Task: estimate the transition-state theory on ωB97M-V//r2SCAN+rVV10 result for the reaction O-H* + HfCl4 → O-HfCl3* + HCl at a full inhibitor layer of butyltrihydroxysilane (bound by Si(nBu)(OH)3 + OH* → SiC4H11O3* + H2O; 4.2 per nm²), less one molecule per cell, on amorphous HfO2 with 6.7 OH per nm² (1.19 nm² cell, gas at 10 Pa) (remark: not checked against measurements; from a constrained structure, not a true saddle; one patch of a glass that a learned potential made; the reference layer relaxed to a lower form; the separated products may be too high; with estimated vibrations).
Answer: log₁₀ of the net reaction rate per surface site (s⁻¹) at 150 °C, side reactions ignored 0.8, log₁₀ of the net reaction rate per surface site (s⁻¹) at 250 °C, side reactions ignored 2.9 and log₁₀ of the net reaction rate per surface site (s⁻¹) at 350 °C, side reactions ignored 3.9